Calculated properties

According to r2SCAN+rVV10, C11H15ClN4O2 in P-1 has a mean Bader basin volume (C) of 7.8 Å³, a mean Bader basin volume (H) of 6.1 Å³, a mean Bader basin volume (O) of 15.9 Å³, a mean Bader basin volume (N) of 11.7 Å³ and a mean Bader basin volume (Cl) of 27.9 Å³.